Computed values

With SOGGA, we obtain for the neutral H interstitial (H$_{i}$) in Nb$_5$TaP$_6$ (C2) (36 atoms per supercell, pure elements as reference) (remark: doubtful: it includes the strain energy of another functional's geometry) a formation energy of -0.42 eV.

Calculations on a neutral Ba vacancy (VBa) in AlZnBaSi$_2$ (I$\bar{4}$m2) (25 atoms per supercell, pure elements as reference) with DFT (PBEsol) yield a formation energy of 2.48 eV.